DFT results

Task: estimate the DFT-HSE06 result for tetragonal ScMn2Al5 [I4/mmm].
Answer: N(E) within ~0.4 eV of EF 0.306 states/eV per atom, electron spin polarization in an energy window around EF -25.87 % and largest atomic spin magnetic moment 3.675 μ_B

Task: estimate the HISS result for tetragonal CoPt4Ni4 (100) [I4/mmm] (7.9 Å film).
Answer: net magnetic moment μ 0.88 μB/atom

Task: estimate the DFT-PBEsol result for substitutional lithium on the palladium site (Li_Pd) in kotulskite (palladium monotelluride) (1 in 16).
Answer: substitutional energy -0.75 eV

Task: estimate the DFT-HSE06 result for L12 titanium trialuminide (111) (4.6 Å film) (remark: doubtful: it includes the strain energy of another functional's geometry).
Answer: surface energy 1.33 J m-2